Simulation summary

| Formula | Theory | Remark | Em of the substitutional Si–W vacancy pair along [001] [eV] | Em of the Si interstitial/interstitialcy along [1-50] [eV] |
|---|---|---|---|---|
| Si GB diffusion, Σ13 (510)[001] symmetric tilt boundary in bcc W | RPBE | the same calculation in r2SCAN missed its lab check; may depend on the cell's width | 2.18 | 4.90 |